DFT results

single Al-for-Ni substitution 5.0 Å under the mixed Ni–Si termination of NiSi(010), axis convention b < a < c
functional: rev-vdW-DF2
remark: this method missed its lab check on pure metals
substitution energy (Al taken from solid Al, Ni returned to ferromagnetic solid Ni): 1.98 eV